Calculations on the neodymium copper silicide NdCu2Si2 (space group I4/mmm) with r2SCAN meta-GGA yield a mean Bader basin volume V$_{Bader}$ of Nd of 18.6 Å^3, a mean Bader basin volume V$_{Bader}$ of Cu of 14.1 Å^3 and a mean Bader basin volume V$_{Bader}$ of Si of 17.5 Å^3.
Calculations on La$_8$As$_3$P$_3$N (space group R$\bar{3}$m) with r²SCAN+rVV10 yield a mean Bader basin volume V$_{Bader}$ of La of 25.0 Å^3, a mean Bader basin volume V$_{Bader}$ of As of 35.7 Å^3, a mean Bader basin volume V$_{Bader}$ of P of 33.5 Å^3 and a mean Bader basin volume V$_{Bader}$ of N of 19.7 Å^3.
Calculations on Tl$_4$Y$_3$NpTe$_8$ (space group R$\bar{3}$m) with r²SCAN+rVV10 yield a mean Bader basin volume V$_{Bader}$ of Tl of 32.0 Å^3, a mean Bader basin volume V$_{Bader}$ of Y of 16.7 Å^3, a mean Bader basin volume V$_{Bader}$ of Np of 23.8 Å^3 and a mean Bader basin volume V$_{Bader}$ of Te of 43.8 Å^3.
Calculations on the barium gold nitride Ba8AuN2 (space group C2/c) with r²SCAN+rVV10 yield a mean Bader basin volume V$_{Bader}$ of Ba of 56.1 Å^3, a mean Bader basin volume V$_{Bader}$ of Au of 54.7 Å^3 and a mean Bader basin volume V$_{Bader}$ of N of 24.4 Å^3.
With r2SCAN meta-GGA, we obtain for TlNpO$_4$ (space group C2/c) a mean Bader basin volume V$_{Bader}$ of Tl of 28.1 Å^3, a mean Bader basin volume V$_{Bader}$ of Np of 13.7 Å^3 and a mean Bader basin volume V$_{Bader}$ of O of 15.1 Å^3.
With r2SCAN meta-GGA, we obtain for Sr$_6$N$_3$HCl$_2$ (space group P$\bar{3}$m1) a mean Bader basin volume V$_{Bader}$ of Sr of 19.4 Å^3, a mean Bader basin volume V$_{Bader}$ of N of 22.3 Å^3, a mean Bader basin volume V$_{Bader}$ of H of 17.6 Å^3 and a mean Bader basin volume V$_{Bader}$ of Cl of 31.3 Å^3.
Calculations on Rh$_3$PtGa$_2$ (space group P2/m) with r2SCAN meta-GGA yield a mean Bader basin volume V$_{Bader}$ of Rh of 15.2 Å^3, a mean Bader basin volume V$_{Bader}$ of Pt of 16.4 Å^3 and a mean Bader basin volume V$_{Bader}$ of Ga of 10.8 Å^3.
Calculations on Ca2BiO2(AsO4) (space group Cmc21) with r2SCAN meta-GGA yield a mean Bader basin volume V$_{Bader}$ of Ca of 12.1 Å^3, a mean Bader basin volume V$_{Bader}$ of Bi of 20.4 Å^3, a mean Bader basin volume V$_{Bader}$ of As of 8.1 Å^3 and a mean Bader basin volume V$_{Bader}$ of O of 15.7 Å^3.
With r2SCAN meta-GGA, we obtain for ScHfZr$_4$Ge$_4$ (space group P4/m) a mean Bader basin volume V$_{Bader}$ of Sc of 12.8 Å^3, a mean Bader basin volume V$_{Bader}$ of Hf of 18.6 Å^3, a mean Bader basin volume V$_{Bader}$ of Zr of 16.9 Å^3 and a mean Bader basin volume V$_{Bader}$ of Ge of 23.7 Å^3.
With r2SCAN meta-GGA, we obtain for TaMo$_2$Cr (space group P4mm) a mean Bader basin volume V$_{Bader}$ of Ta of 15.6 Å^3, a mean Bader basin volume V$_{Bader}$ of Mo of 16.2 Å^3 and a mean Bader basin volume V$_{Bader}$ of Cr of 12.7 Å^3.
Calculations on Ba$_3$Sr$_3$Pd$_4$ (space group Amm2) with r2SCAN meta-GGA yield a mean Bader basin volume V$_{Bader}$ of Ba of 30.5 Å^3, a mean Bader basin volume V$_{Bader}$ of Sr of 28.3 Å^3 and a mean Bader basin volume V$_{Bader}$ of Pd of 36.9 Å^3.
With r2SCAN meta-GGA, we obtain for Sc$_3$Ni$_4$Ge$_2$Si$_2$ (space group Immm) a mean Bader basin volume V$_{Bader}$ of Sc of 10.6 Å^3, a mean Bader basin volume V$_{Bader}$ of Ni of 14.1 Å^3, a mean Bader basin volume V$_{Bader}$ of Ge of 16.4 Å^3 and a mean Bader basin volume V$_{Bader}$ of Si of 19.9 Å^3.
With r²SCAN+rVV10, we obtain for Th$_3$Bi$_2$N$_2$ (space group C2/m) a mean Bader basin volume V$_{Bader}$ of Th of 22.4 Å^3, a mean Bader basin volume V$_{Bader}$ of Bi of 40.2 Å^3 and a mean Bader basin volume V$_{Bader}$ of N of 14.8 Å^3.
Calculations on the strontium chromium cobalt phosphide SrCrCoP2 (space group I-4m2) with r2SCAN meta-GGA yield a mean Bader basin volume V$_{Bader}$ of Sr of 18.4 Å^3, a mean Bader basin volume V$_{Bader}$ of Cr of 11.1 Å^3, a mean Bader basin volume V$_{Bader}$ of Co of 12.9 Å^3 and a mean Bader basin volume V$_{Bader}$ of P of 22.9 Å^3.
Calculations on Rb2PbP2O7 (space group C2/c) with r2SCAN meta-GGA yield a mean Bader basin volume V$_{Bader}$ of Rb of 25.4 Å^3, a mean Bader basin volume V$_{Bader}$ of Pb of 22.3 Å^3, a mean Bader basin volume V$_{Bader}$ of P of 3.0 Å^3 and a mean Bader basin volume V$_{Bader}$ of O of 16.9 Å^3.
Calculations on PdAu$_3$In$_3$Sn$_3$ (space group P3m1) with r2SCAN meta-GGA yield a mean Bader basin volume V$_{Bader}$ of Pd of 20.8 Å^3, a mean Bader basin volume V$_{Bader}$ of Au of 25.1 Å^3, a mean Bader basin volume V$_{Bader}$ of In of 21.3 Å^3 and a mean Bader basin volume V$_{Bader}$ of Sn of 23.1 Å^3.